Simulation summary

Task: estimate the optB88-vdW result for Zn substituting for Ni in LaZr2NiN4 in Cmcm (1 in 4).
Answer: DOS within ~0.4 eV of E_F 0.337 states/eV per atom